Formula & System & Functional & Remark & Vertical absorption energy for exciting a valence band electron to the defect at charge +5 [eV] \\
\hline
m-hafnium(IV) oxide & point defect Irᵢ, N↑ − N↓ equivalent to 2 μB at q = +5 and 1 μB at q = +4 & r2SCAN meta-GGA & an unsure charge correction; one charge would lose its carrier to a band; the host also self-traps holes; such energies were too low in their lab check & 0.36 \\